Calculated properties

DFT-r2SCAN gives Zn-doped 3C-SiC (F-43m) with 3.12% of the C sites substituted (1.5×10²¹ cm⁻³) (neutral dopants in a periodic supercell, undoped r2SCAN lattice parameters, without SOC) (remark: not checked against measurements; the valence band edge is ill-defined) a calculated mean energy of the minority-spin Zn p level in the gap (above the valence band edge) of 1.71 eV, a calculated bottom of the minority-spin Zn p level in the gap (above the valence band edge) of 1.45 eV, a calculated top of the minority-spin Zn p level in the gap (above the valence band edge) of 2.00 eV, a filling of the minority-spin Zn p level in the gap of 51 % and a share on Zn of the minority-spin Zn p level in the gap of 28 %.